We ran a mean-field microkinetic model on RPBE//rev-vdW-DF2 (worse than guessing on published processes) on thermal ALD of Ru on Ru(0001) from Ru(cymene)(tmm), then O2, then H2 (doses: 10 Pa for 2 s then 100 Pa for 10 s then 100 Pa for 10 s, with 5 s purges, cymene: p-cymene, tmm: trimethylenemethane) (remark: this model missed its lab check; the model has no sink for the precursor's carbon, so any that stays limits growth; no growth of Ru, with solid RuO2 favoured; that may be false, as this functional puts deposition too far uphill) and found that its net number of Ru atoms deposited per unit area per cycle at 100 °C is 0.00 atoms/nm².